Calculated properties

formula & system & theory & remark & electronic reaction energy [eV] & reaction free energy with each gas at 1 bar (200 °C) [eV] & reaction free energy with each gas at 1 bar (300 °C) [eV] & reaction free energy with each gas at 1 bar (400 °C) [eV] \\
\hline
the reaction MoCl5(g) + 5/2 Al(CH3)3(g) → Mo(s) + 5/2 Al(CH3)2Cl(g) + 5/2 CH3Cl(g) & - & RPBE//rev-vdW-DF2 & this method missed its lab check, putting depositions too far uphill & -1.81 & -2.56 & -2.73 & -2.89 \\
reaction Ru(EtCp)(dmpd)(g) + 4 CH3CH2OH(g) → Ru(s) + 4 CH3CHO(g) + 7 C2H4(g) & dmpd: 2,4-dimethylpentadienyl & optB88-vdW//rev-vdW-DF2 & this method missed its lab check, putting depositions too far uphill & 5.48 & -0.23 & -1.26 & -2.28 \\